First-principles data

At the r2SCAN+U level, the (100) surface of Ba2NiUO6 [Fm-3m] shows a surface energy per unit area of 1.05 J/m².